First-principles data

With HISS, we obtain for Fr2NaInF6 (space group Fm-3m) a calculated band-gap energy of 8.26 eV.

With r²SCAN, we obtain for the neutral Ca vacancy in intermetallic Ca₂Mg₃La (space group P4/mmm, no. 123) (72-atom supercell, referenced to the pure elements) a defect formation enthalpy ΔH_f of 1.52 eV.

Calculations on a (101)-oriented surface of terbium bismuth oxide (Tb₂BiO₂) (space group I4/mmm, no. 139) (3.7 Å thin film) with BEEF-vdW yield a net spin moment of 2.40 μB per atom.

With r²SCAN, we obtain for the (110) intermetallic CaPtZn₃ surface (space group Cmcm, no. 63) (15.4 Å thin film) a density of states N(E) averaged over approximately E_F ± 0.2 eV of 0.356 states/eV per atom.

With HSE, we obtain for intermetallic RhNiCuZn (space group F4̄3m, no. 216) (remark: doubtful: it includes the strain energy of another functional's geometry) a formation energy from the elements of -0.12 eV per atom.

With r²SCAN, we obtain for a S atom occupying a N lattice site in In₂Y₆NO (space group Fm3̄m, no. 225) (with 25% sulfur) a length of lattice vector a of 9.667 Å, a mean dopant-site bond length (CN = 6) of 2.535 Å and a relative change in volume per atom of 2.780 %.

With HSE, we obtain for a neutral Cu vacancy (site 1 of 4) in Cu6InSi (space group Pmm2) (32-atom cell) a density of states N(E) averaged over approximately E_F ± 0.4 eV of 0.245 states/eV per atom.

With HSE, we obtain for copper zinc chloride (Cu₂ZnCl₄) (space group I4̄2m, no. 121) a calculated minimum direct band gap of 3.136 eV.

With GGA-PBEsol, we obtain for the (010) surface of Sc6GeS5 (space group C2/m) (5.5 Å film) (remark: doubtful) a work function φ of 2.92 eV.

Calculations on AlGa₄N₃P₂ (space group C2, no. 5) with GGA-PBEsol yield a hole effective mass m_h* harmonically averaged over directions of 0.329 m₀, a Voigt–Reuss–Hill shear modulus of 74.32 GPa, a Hill Young's modulus E_H of 188.0 GPa, a VRH Poisson's ratio of 0.265 and an empirically estimated Vickers hardness of 11.22 GPa.

Calculations on the neutral Mn vacancy in manganese chromium aluminum selenide (Mn₂Cr₃AlSe₈) (space group R3̄m, no. 166) (28-atom supercell, referenced to the pure elements) with SevenNet-0 (machine-learned potential) yield a defect formation enthalpy ΔH_f of 0.46 eV.

With HSE, we obtain for GdSeO3Cl (space group Pnma) a maximum site-projected spin moment of 6.920 μB.